Computed values

Compound	Space group	System	Functional	Remark	Result
TaAl3	I4/mmm	D022 structure, under a constant hydrostatic pressure of 4 GPa, in tension along [001], other stresses relaxed, stress and strain counted from the hydrostatic state	r²SCAN	past the first instability in r2SCAN	enthalpy change ΔH at a tensile strain of 17.5% 334.0 meV/atom; enthalpy change ΔH at a tensile strain of 20% 414.9 meV/atom; enthalpy change ΔH at a tensile strain of 22.5% 498.7 meV/atom; enthalpy change ΔH at a tensile strain of 25% 583.9 meV/atom; enthalpy change ΔH at a tensile strain of 27.5% 669.4 meV/atom; enthalpy change ΔH at a tensile strain of 30% 754.2 meV/atom
niobium mononitride	Fm-3m	[111] tensile test at a constant confining pressure of 8 GPa, other stresses relaxed, stress and strain measured from the hydrostatically compressed state	r²SCAN	in r2SCAN the structure is unstable, or nearly so, even before it's strained	enthalpy change ΔH at a tensile strain of 40% 1047.6 meV/atom; enthalpy change ΔH at a tensile strain of 42.5% 1187.4 meV/atom; enthalpy change ΔH at a tensile strain of 45% 1331.5 meV/atom; enthalpy change ΔH at a tensile strain of 47.5% 1478.4 meV/atom; enthalpy change ΔH at a tensile strain of 50% 1626.5 meV/atom; enthalpy change ΔH at a tensile strain of 52.5% 1775.0 meV/atom